Simulation summary

Calculations on the (10-10) face of Ta-Mn-Fe compound Ta2MnFe3 (P63/mmc) with DFT (r2SCAN) yield an E_surf of 3.0 J/m².
Calculations on the (10-11) face of LiFe6Ge4 (lithium iron germanide) (R-3m) with DFT (r2SCAN) yield an E_surf of 1.3 J/m².
With r²SCAN+rVV10, we obtain for the InAsSe3 (010) surface (Cmc21) an E_surf of 0.1 J/m².
Calculations on the cubic Na2S (331) surface with r²SCAN+rVV10 yield an E_surf of 0.5 J/m².
Calculations on the Al4SiC4 (10-10) surface (P63mc) with DFT (r2SCAN) yield an E_surf of 1.8 J/m².
Calculations on the (112) face of Ni-Rh-Ga compound NiRh6Ga5 (Immm) with DFT (r2SCAN) yield an E_surf of 1.9 J/m².
With DFT (r2SCAN), we obtain for the (0001) surface of Fe2Co2Al (R-3m) an E_surf of 2.7 J/m².
With DFT (r2SCAN), we obtain for the (101) face of Co2B (cobalt boride) (I4/mcm) an E_surf of 2.8 J/m².
With DFT (r2SCAN), we obtain for the perovskite MnTiO3 (140) surface an E_surf of 1.1 J/m².
With DFT (r2SCAN), we obtain for the oP10-CrB4 (101) surface (spin-unpolarized) an E_surf of 2.5 J/m².
With DFT (r2SCAN), we obtain for the (11-22) face of AcFe2H6 (actinium iron hydride) (P6/mmm) an E_surf of 0.8 J/m².
Calculations on the (51-2) surface of CuMgInTe3 (Cm) with r²SCAN+rVV10 yield an E_surf of 0.5 J/m².
Calculations on the (010) face of Pd-Cu compound Pd3Cu5 (Cmmm) with DFT (r2SCAN) yield an E_surf of 1.7 J/m².
Calculations on the (20-21) face of ScMn6Ge6 (scandium manganese germanide) (P6/mmm) with DFT (r2SCAN) yield an E_surf of 1.5 J/m².
Calculations on the wurtzite CdS (21-30) surface with r²SCAN+rVV10 yield an E_surf of 0.6 J/m².
Calculations on the Al2AsP (112) surface (P-4m2) with r²SCAN+rVV10 yield an E_surf of 1.1 J/m².
With r²SCAN+rVV10, we obtain for the (301) surface of SbSeBr (Pnma) an E_surf of 0.2 J/m².
With DFT (r2SCAN), we obtain for the (100) face of TiTaSi (titanium tantalum silicide) (Fddd) an E_surf of 2.6 J/m².
With DFT (r2SCAN), we obtain for the (02-21) face of Mg2CoCr3S8 (magnesium cobalt chromium sulfide) (R-3m) (remark: may be polar) an E_surf of 0.9 J/m².
With DFT (r2SCAN), we obtain for the (40-3) face of V5Te4 (vanadium telluride) (C2/m) an E_surf of 0.3 J/m².
Calculations on the (100) face of Ba-Ag-Au compound Ba2AgAu2 (C2/m) with DFT (r2SCAN) yield an E_surf of 0.6 J/m².
Calculations on the (10-11) surface of PbBi4Te7 (P-3m1) with r²SCAN+rVV10 (remark: perhaps lowered by a distortion) yield an E_surf of 0.5 J/m².
With r²SCAN+rVV10, we obtain for the (0001) face of pilsenite (Bi4Te3) an E_surf of 0.2 J/m².
Calculations on the (211) face of Fe-Pt compound Fe2Pt (Fd-3m) with DFT (r2SCAN) yield an E_surf of 2.1 J/m².